Computed values

RPBE run on Mo adatom on the Mo/Si-terminated (110) surface of C11b MoSi₂, ideal, unreconstructed surface (remark: not checked against measurements; its lowest form is Mo on Si's site plus Si adatom; uses lower magnetic states in which it wasn't relaxed; this ideal face wouldn't be stable in equilibrium; may not be converged with the cell's size) finished: effective formation energy for the stoichiometric composition of the bulk at 300 °C, relative to that bulk = 1.68 eV
RPBE run on Si adatom on the Si/W-terminated (103) surface of C11b WSi₂, ideal, unreconstructed surface (remark: not checked against measurements; this ideal face wouldn't be stable in equilibrium; may not be converged with the cell's size) finished: effective formation energy for the stoichiometric composition of the bulk at 300 °C, relative to that bulk = -0.39 eV